Simulation summary

GGA-PBEsol gives SrCoZnGa2 (P4/mmm) an atomic volume of 19 A^3/atom.